[r2SCAN+rVV10] HF-dosed hydroxylated m-ZrO2(001), 7.5 bridging OH/nm² before dosing and 0.9 HF/nm² adsorbed, cell area 1.07 nm² (remark: from a provisional projection): initial-state average ICOHP of the back bonds to O left unbroken, for surface Zr that gains 1 added F neighbors = -4.60 eV, average Zr-O back-bond ICOHP after surface modification (unbroken bonds, surface Zr with 1 added F) = -3.89 eV